Calculated properties

According to rev-vdW-DF2, a supported Ir cluster of 5 atoms on α-SiO₂(101) (cristobalite) with 4.9 single SiOH/nm² (not reacted with the substrate) (remark: the same calculation in r2SCAN+rVV10 missed its lab check; may include a change of the surface itself; rests on an intact structure that is metastable against reacting with the surface; the flat form isn't level) has an energy of the heaped or upright form less the flat-lying form of 0.23 eV.

At the r2SCAN+rVV10 level, a 2-atom Cu cluster on Si(100)-(2×1), with one H on each dimer atom (unreacted with the surface) (remark: this method missed its lab check; an atom lies within the surface) shows an energy of the heaped or upright form less the flat-lying form of 0.26 eV.

According to RPBE, cluster of 5 Al atoms on Mo(110) (not reacted with the substrate) (remark: the same calculation in r2SCAN+rVV10 missed its lab check) has an energy of the heaped or upright form less the flat-lying form of 0.75 eV.

According to RPBE, 4-atom Ru cluster on the Ru(0001) surface (not reacted with the substrate) (remark: the same calculation in r2SCAN+rVV10 missed its lab check; a larger cell may hold a lower, longer shape) has an energy of the heaped or upright form less the flat-lying form of 1.29 eV.

According to r2SCAN+rVV10, a supported Ru6 cluster on the bare (101̄0) facet of ZnO in the wurtzite (B4) structure (not reacted with the substrate) (remark: this method missed its lab check; the flat form isn't level) has an energy of the heaped or upright form less the flat-lying form of -0.56 eV.

At the DFT (PBEsol) level, the TiC(100)-supported Ta_5 cluster (bare support) (not reacted with the substrate) (remark: the same calculation in r2SCAN+rVV10 missed its lab check; rests on an intact structure that is metastable against reacting with the surface) shows an energy of the heaped or upright form less the flat-lying form of 0.32 eV.

According to r2SCAN+rVV10, a 4-atom Fe cluster on bare Ti-terminated TiN(111) (not reacted with the substrate) (remark: this method missed its lab check; the slab's magnetism may be an artefact; its magnetic state differs between methods) has an energy of the heaped or upright form less the flat-lying form of 1.28 eV.

At the r2SCAN+rVV10 level, a cluster of 2 Zn atoms on a WSe₂ monolayer (not reacted with the substrate) (remark: this method missed its lab check) shows an energy of the heaped or upright form less the flat-lying form of 0.26 eV.